DFT results

Crystal, Space group, System, Method, Remark, Result
Y5Bi4S, I4/m, "neutral point defect v_Bi, supercell of 30 atoms", HSE06, -, electronic DOS in a window of about ±0.4 eV centered on the Fermi energy 0.281 states/eV per atom
HfCu2, P6/mmm, "point defect Ag_Cu, 1-in-24 replacement", vdW-DF2, -, electronic DOS in a window of about ±0.4 eV centered on the Fermi energy 0.551 states/eV per atom
TaSn3S6Se2, -, 2D form, PBEsol, -, electronic DOS in a window of about ±0.4 eV centered on the Fermi energy 0.168 states/eV per atom
ScCu2Al3, P6/mmm, -, v2-sregTM, -, electronic DOS in a window of about ±0.4 eV centered on the Fermi energy 0.299 states/eV per atom
PdAsS, P213, -, WC, -, electronic DOS in a window of about ±0.4 eV centered on the Fermi energy 0.436 states/eV per atom
MnFeAl12, Amm2, "neutral point defect H_i, supercell of 28 atoms", r²SCAN, -, electronic DOS in a window of about ±0.4 eV centered on the Fermi energy 0.287 states/eV per atom
TiRuSi, Pnma, -, rSCAN, "doubtful: the average over energy may be far from the value at the Fermi level itself, and can even change the other way", electronic DOS in a window of about ±0.4 eV centered on the Fermi energy 0.458 states/eV per atom
Ir6Cu6Al11Ga, Cm, far pair, HISS, -, electronic DOS in a window of about ±0.4 eV centered on the Fermi energy 0.061 states/eV per atom
CdI2-type zirconium ditelluride, -, "point defect Sb_Zr, 1-in-9 replacement", HSE06+D3(BJ), -, electronic DOS in a window of about ±0.4 eV centered on the Fermi energy 0.219 states/eV per atom
WSn3S4Se4, R3m, "P substituting for S (next to 3 Sn), 1 in 8", TM, "doubtful: the average over energy may be far from the value at the Fermi level itself, and can even change the other way", electronic DOS in a window of about ±0.4 eV centered on the Fermi energy 0.433 states/eV per atom
Fe13Ga3, Amm2, -, SOGGA, -, electronic DOS in a window of about ±0.4 eV centered on the Fermi energy 0.823 states/eV per atom; electron spin polarization in an energy window around E_F -27.79 %; highest spin magnetic moment among all atomic sites 2.496 μB
Y4AsP2, P21/m, "neutral point defect As_P, supercell of 28 atoms", rev-vdW-DF2, -, electronic DOS in a window of about ±0.4 eV centered on the Fermi energy 0.593 states/eV per atom
UPt5, F-43m, "Au substituting for Pt (6-fold site), 5% Au", HSE06, -, electronic DOS in a window of about ±0.4 eV centered on the Fermi energy 0.390 states/eV per atom; electron spin polarization in an energy window around E_F 13.78 %; total magnetization of the cell 5.518 μB; highest spin magnetic moment among all atomic sites 1.950 μB
PtSeTe, P3m1, -, rVV10, -, electronic DOS in a window of about ±0.4 eV centered on the Fermi energy 0.399 states/eV per atom
Mg14InBi, P4/mmm, "neutral point defect In_Mg (site 3 of 5), supercell of 32 atoms", r²SCAN, -, electronic DOS in a window of about ±0.4 eV centered on the Fermi energy 0.390 states/eV per atom
PdAu3Cu3Sn5, Cm, "neutral Au-on-Sn antisite (site 2 of 5), 36-atom cell", HSE12s, -, electronic DOS in a window of about ±0.4 eV centered on the Fermi energy 0.335 states/eV per atom